Calculated properties

| crystal | symmetry | system | functional | remark | defect formation energy [eV] |
|---|---|---|---|---|---|
| orthorhombic In₃Al₂P₂As₃ | Imm2 | As_{Al}⁰ defect (next to 4 As), 30-atom host supercell, chemical potentials taken from the elemental phases | r²SCAN+D3(BJ) | doubtful: it includes the strain energy of another functional's geometry | 2.56 |
| trigonal Hf₆VSb₂ | P31m | Hf_{Sb}⁰ defect, 27-atom host supercell, chemical potentials taken from the elemental phases | SCAN+rVV10 | doubtful: it includes the strain energy of another functional's geometry | 2.81 |